Simulation summary

Compound & Space group & System & Theory & Remark & Result \\
\hline
α-cristobalite SiO2(101) with 4.9 Q³ silanols/nm² & - & surface O atom (bonded to H and Si, and to Al of the adsorbate; donating an H bond to O; 0.1 Å below the adsorbate-free surface's top heavy atom) beside intact adsorbed Al(iBu)3, coverage 0.61 per nm² & PBEsol ΔSCF on r2SCAN+rVV10 geometries & its lab check passed, but had no case like this & core-level O 1s binding energy (from the vacuum level of the adsorbate-free surface, calibrated to one measured line) 539.04 eV; core-level O 1s binding-energy shift (relative to the substrate's own line) 1.10 eV \\
a-Ga-Zn-O (cation ratio Ga:Zn = 5:1) & - & Ga atom (bonded to 4 O; 2.48 Å from the defect) at an O vacancy holding one H (charge +1; as H on metal; the missing O was bonded to 3 Ga; nearest metals Ga at 2.0 Å, Ga at 2.4 Å, Ga at 2.5 Å, Ga at 3.1 Å and Zn at 3.5 Å) & r2SCAN & not checked against measurements; a learned potential made the glass; without the cell's charged background, about 0.2 eV higher per unit of positive charge; with the core hole its sign may differ & initial-state Ga 1s binding-energy shift (relative to its element's mean in the defect-free film) 0.17 eV; initial-state Ga 1s binding-energy shift (relative to the same atom without the defect) 0.04 eV \\
clean GaAs(001)-(2×4)β2 & - & reaction Ga(CH3)3(g) → Ga(CH3)2* + CH3* (dissociative adsorption; Ga(CH3)2 goes to the As atom and CH3 to the Ga atom) at a threefold atom at the trench's edge and the dimer atom that it bears (bare Ga and bare As), 2.55 nm² cell & rev-vdW-DF2//r2SCAN+rVV10 & not checked against measurements & adsorption energy before reaction (negative if bound) -0.54 eV; reaction energy (from the separated reactants to the product) -1.24 eV \\
tetragonal PbTiO3 & P4mm, No. 99 & point defect C_Pb, with the pure elements as reservoirs & r2SCAN with HSE06 band edges & not checked against measurements & formation energy with Fermi level in mid gap 2.78 eV; most stable charge with Fermi level in mid gap 2 e \\
Ga2O3 in the amorphous phase & - & O atom (bonded to 3 Ga at 1.81 to 1.88 Å), defect-free, quenched sample 3 & LAK on r2SCAN geometries & such values missed their lab check; a learned potential made the glass & quadrupole coupling C_Q of ¹⁷O 4.88 MHz \\
interstitial H near the interface of h-BN on monolayer MoS2 & - & 0.5 Å into the h-BN from interface 1, bonded to 1 N at charge +1, bonded to 1 S at charge -1 & HSE06+D3(BJ) & one site in one model; includes a wider rearrangement of the stack; not converged with the cell's size; this method missed its lab check & transition level above valence band of monolayer MoS2 (+1/-1) 2.07 eV; transition level below conduction band of monolayer MoS2 (+1/-1) 0.05 eV; transition level above valence band of h-BN (+1/-1) 2.48 eV; transition level below conduction band of h-BN (+1/-1) 3.05 eV \\
melt-quenched amorphous InGaZnO4 (quench rate 270 K/ps) & - & O atom (bonded to 2 In and 2 Zn at 1.97 to 2.21 Å), defect-free, quenched sample 4 & r2SCAN & such values missed their lab check; a learned potential made the glass & quadrupole coupling C_Q of ¹⁷O 2.87 MHz; field-gradient asymmetry η 0.60 \\
AsO(OH) + O channel of gas-phase AsO2(OH) dissociation & - & - & CCSD(T)//ωB97X-D3(BJ) & not checked against measurements & bond dissociation energy at 0 K 2.96 eV \\